Compound; Symmetry; System; Functional; Result
Ce₁₂Re₅C₁₅ (0001) surface; P-62m; top layer Ce₆Re₂C₆, then Ce₆Re₃C₉ and, on the other side, top layer Ce₆Re₃C₉, then Ce₆Re₂C₆; r2SCAN; "surface energy γ̄ (mean of top and bottom surfaces) 1.13 J/m^2; directionally averaged mean tensile surface stress f 0.6 N/m"
Al₇BN₈ (021) surface; Cm; top layer Al₃BN₄, then Al₄N₃ and, on the other side, top layer N, then Al₄N₃; r2SCAN; "surface energy γ̄ (mean of top and bottom surfaces) 2.03 J/m^2; filled surface-state level above E_v 0.97 eV; E_CBM − E_SS (lowest unoccupied surface state) 1.34 eV; directionally averaged mean tensile surface stress f -1.6 N/m"
C15 HfCo₂ (100) surface; -; top layer Hf, then 2 Co and, on the other side, top layer 2 Co, then Hf; r2SCAN; "surface energy γ̄ (mean of top and bottom surfaces) 2.64 J/m^2; directionally averaged mean tensile surface stress f 1.9 N/m"
Y₂Ru₃Ir (0001) surface; P6₃/mmc; top layer Ir, then Y and, on the other side, top layer Y, then 3 Ru; r2SCAN; "surface energy γ̄ (mean of top and bottom surfaces) 2.06 J/m^2; directionally averaged mean tensile surface stress f 2.9 N/m"
SrPdAgGe₂ (001) surface; I-4m2; top layer Sr, then Ge and, on the other side, top layer Ge, then PdAg; r2SCAN; "surface energy γ̄ (mean of top and bottom surfaces) 1.00 J/m^2; directionally averaged mean tensile surface stress f -0.6 N/m"
Mg₅SeS₄ (112) surface; I4/mmm; top layer MgS, then MgS, MgS and MgS and, on the other side, top layer MgSe, then MgS; r2SCAN; "surface energy γ̄ (mean of top and bottom surfaces) 0.54 J/m^2; directionally averaged mean tensile surface stress f 1.1 N/m"
UCr₆P₄ (10-10) surface; P-6m2; top layer Cr, then 2 Cr and, on the other side, top layer 2 P, then Cr; r2SCAN; "surface energy γ̄ (mean of top and bottom surfaces) 1.59 J/m^2; directionally averaged mean tensile surface stress f -2.0 N/m"
Ba2Mn2OSe2F2; I4/mmm; (103) surface, ending in MnO over Se and, on the other side, ending in Se over F; r2SCAN; "surface energy γ̄ (mean of top and bottom surfaces) 0.58 J/m^2; directionally averaged mean tensile surface stress f 1.1 N/m"
La₂PtCuSn₄ (001) surface; Amm2; top layer Sn, then La; r2SCAN; "surface energy γ̄ (mean of top and bottom surfaces) 1.12 J/m^2; directionally averaged mean tensile surface stress f 1.4 N/m"
Ni3(O2)4; R-3; (11-20) surface, ending in O over Ni2O2 and, on the other side, ending in O over NiO2; r2SCAN; "surface energy γ̄ (mean of top and bottom surfaces) 1.30 J/m^2; directionally averaged mean tensile surface stress f 0.6 N/m"
BaPt₅ (10-10) surface; P6/mmm; top layer BaPt, then Pt and, on the other side, top layer Pt, then 2 Pt; r2SCAN; "surface energy γ̄ (mean of top and bottom surfaces) 1.46 J/m^2; directionally averaged mean tensile surface stress f 1.3 N/m"
BaTa₄O₆ (100) surface; P4/mmm; top layer BaTaO₃, then Ta₃O₃ and, on the other side, top layer Ta₃O₃, then BaTaO₃; r2SCAN; "surface energy γ̄ (mean of top and bottom surfaces) 1.55 J/m^2; directionally averaged mean tensile surface stress f 3.1 N/m"
YCuIn (11-21) surface; P-62m; top layer 2 Cu, then 2 Y and, on the other side, top layer CuIn, then Y; r2SCAN; "surface energy γ̄ (mean of top and bottom surfaces) 1.19 J/m^2; directionally averaged mean tensile surface stress f 1.1 N/m"
mooihoekite Cu₉Fe₉S₁₆ (110) surface; -; top layer Cu₂Fe₂S₄, then Cu₂Fe₂S₄ and Cu₃Fe₃S₄ and, on the other side, top layer Cu₂Fe₂S₄, then Cu₃Fe₃S₄; r2SCAN; "surface energy γ̄ (mean of top and bottom surfaces) 0.58 J/m^2; directionally averaged mean tensile surface stress f 0.2 N/m"
LaNiO2(O2); P-1; (011) surface, ending in half a plane of O over O and LaNi and, on the other side, ending in half a plane of O over O; r²SCAN+U; "surface energy γ̄ (mean of top and bottom surfaces) 0.61 J/m^2; E_CBM − E_SS (lowest unoccupied surface state) 0.58 eV; directionally averaged mean tensile surface stress f 1.2 N/m"
Sr₇CaPt₂O₁₂ (11-20) surface; R32; top layer 2 Sr, then 2 O; r2SCAN; "surface energy γ̄ (mean of top and bottom surfaces) 0.95 J/m^2; E_CBM − E_SS (lowest unoccupied surface state) 0.27 eV; directionally averaged mean tensile surface stress f 0.8 N/m"
Co₅Ga (110) surface; C2/m; top layer Co, then Co, Co, Co and Co and, on the other side, top layer Ga, then Co; r2SCAN; "surface energy γ̄ (mean of top and bottom surfaces) 2.25 J/m^2; directionally averaged mean tensile surface stress f 2.2 N/m"
Mg₆SiO₈ (100) surface; Fm-3m; top layer O, then Mg₄O₂ and, on the other side, top layer Mg₂SiO₄, then O; r2SCAN; "surface energy γ̄ (mean of top and bottom surfaces) 1.04 J/m^2; filled surface-state level above E_v 0.41 eV; E_CBM − E_SS (lowest unoccupied surface state) 1.15 eV; directionally averaged mean tensile surface stress f 2.7 N/m"
ScAuSi (10-10) surface; P-6m2; top layer Si, then Sc and, on the other side, top layer Au, then Sc; r2SCAN; "surface energy γ̄ (mean of top and bottom surfaces) 1.89 J/m^2; directionally averaged mean tensile surface stress f 2.8 N/m"
LiBa3Ru2O9; Cmcm; (001) surface, ending in Li over BaO3 and, on the other side, ending in BaO3 over Ru; r2SCAN; "surface energy γ̄ (mean of top and bottom surfaces) 0.59 J/m^2; directionally averaged mean tensile surface stress f 0.1 N/m"
Cr₄GeS₈ (111) surface; F-43m; top layer Ge, then 4 S and, on the other side, top layer Cr, then 4 S; r2SCAN; "surface energy γ̄ (mean of top and bottom surfaces) 0.54 J/m^2; directionally averaged mean tensile surface stress f 0.0 N/m"
LaIr₂Ge₂ (101) surface; P4/nmm; top layer IrGe, then IrGe and IrGe and, on the other side, top layer 2 La, then IrGe; r2SCAN; "surface energy γ̄ (mean of top and bottom surfaces) 1.47 J/m^2; directionally averaged mean tensile surface stress f 1.4 N/m"
NdZn₂ (101) surface; Imma; top layer Nd, then Nd and, on the other side, top layer 2 Zn, then 2 Zn; r2SCAN; "surface energy γ̄ (mean of top and bottom surfaces) 1.26 J/m^2; directionally averaged mean tensile surface stress f 0.2 N/m"
Ba₂Zn₂O₂TeSe (10-10) surface; P3m1; top layer half a plane of Zn₂O₂, then BaTe and, on the other side, top layer half a plane of Zn₂O₂, then BaSe; r2SCAN; "surface energy γ̄ (mean of top and bottom surfaces) 0.40 J/m^2; directionally averaged mean tensile surface stress f 0.1 N/m"
TaNi₄Pd (110) surface; F-43m; top layer TaNi₂Pd, then 2 Ni and, on the other side, top layer 2 Ni, then TaNi₂Pd; r2SCAN; "surface energy γ̄ (mean of top and bottom surfaces) 2.63 J/m^2; directionally averaged mean tensile surface stress f 2.3 N/m"
Ce₄Tm₁₁S₂₂ (20-1) surface; C2/m; top layer S, then CeS (out of CeS₃) and Tm and, on the other side, top layer 2 S (out of CeS₃), then Tm; r2SCAN; "surface energy γ̄ (mean of top and bottom surfaces) 0.89 J/m^2; directionally averaged mean tensile surface stress f 1.0 N/m"
Y₅Zr₃Ni₁₆As₁₂ (21-30) surface; P-62m; top layer Y, then Zr and, on the other side, top layer YAs, then YNi; r2SCAN; "surface energy γ̄ (mean of top and bottom surfaces) 1.59 J/m^2; directionally averaged mean tensile surface stress f 0.6 N/m"
Hg₅Te₄S (10-11) surface; R3m; top layer Hg, then S and, on the other side, top layer Te, then Hg, Te, Hg and Te; r²SCAN+rVV10; "surface energy γ̄ (mean of top and bottom surfaces) 0.30 J/m^2; directionally averaged mean tensile surface stress f 0.1 N/m"
CaFe₂(P₂O₇)₂ (01-1) surface; P-1; top layer O, then O and O and, on the other side, top layer 2 O, then O; r²SCAN+U; "surface energy γ̄ (mean of top and bottom surfaces) 0.81 J/m^2; filled surface-state level above E_v 0.28 eV; E_CBM − E_SS (lowest unoccupied surface state) 0.24 eV; directionally averaged mean tensile surface stress f 1.3 N/m"
YMn₂Si₂ (101) surface; I4/mmm; top layer Y, then Mn and, on the other side, top layer Mn, then Si; r2SCAN; "surface energy γ̄ (mean of top and bottom surfaces) 1.92 J/m^2; directionally averaged mean tensile surface stress f -0.6 N/m"
CaIr₂P₂ (0001) surface; P3₂21; top layer half a plane of Ir, then P; r2SCAN; "surface energy γ̄ (mean of top and bottom surfaces) 1.54 J/m^2; directionally averaged mean tensile surface stress f 0.7 N/m"
Cd₈Te₇Se (110) surface; F-43m; top layer Cd₄Te₄, then Cd₄Te₃Se and, on the other side, top layer Cd₄Te₃Se, then Cd₄Te₄; r²SCAN+rVV10; "surface energy γ̄ (mean of top and bottom surfaces) 0.37 J/m^2; directionally averaged mean tensile surface stress f 0.3 N/m"